{"formula": "InGaZnO₄ quenched into the amorphous state at 3 K ps⁻¹", "case": "O atom (bonded to 2 Ga and 1 Zn at 1.83 to 1.93 Å), sample 7, generated by quenching, no defect introduced", "xc": "LAK on r2SCAN geometries", "remark": "such values missed their lab check; a learned potential made the glass", "NQCC C_Q for ¹⁷O [MHz]": 5.54}